Simulation summary

Sc$_2$Se$_3$ in Fddd, Cu$_{Sc}$ defect by the study of a defect (r²SCAN, against HSE06's band edges, with one trapped carrier's self-interaction removed) → defect's formation energy in mid-gap, under the growth that favours it 0.74 eV, defect's formation energy in mid-gap on its cheapest site, under the growth that favours it 0.74 eV
Cd4SeS3 in Pmn21, interstitial Li by the study of a defect (r²SCAN, against HSE06's band edges) → defect's formation energy in mid-gap, under the growth that favours it -0.12 eV, interstitial's formation energy in mid-gap, from its element -1.57 eV
BeGeAsP in Cc, Cr$_{Ge}$ defect by the study of a defect (r²SCAN, against HSE06's band edges) → defect's formation energy in mid-gap, under the growth that favours it 1.36 eV
In$_2$SbAs in P$\bar{4}$m2, Mg$_{In}$ defect by the study of a defect (r²SCAN+rVV10, against HSE06's band edges) → defect's formation energy in mid-gap, under the growth that favours it 0.71 eV